gaseous PtBr, name: platinum monobromide by ωB97M-V without VV10//ωB97X-D3(BJ) (remark: not checked against measurements) -> α_iso (static, electronic) 9.77 Å3